Computed values

We ran RPBE at r2SCAN's lattice on Zr(Hf)–N(i) in baddeleyite-type HfO2 (charge -1, at a 3-fold site of O, C1 symmetry, local vibrational mode: the only one, mainly a stretch of O-N) (remark: its lab check passed, but had no case like this) and found that its harmonic wavenumber ν̃ is 852 cm^-1.